Simulation summary

At the HSE12s level, Zr3N2 in Immm shows a volume of 14.4 Å³ per atom.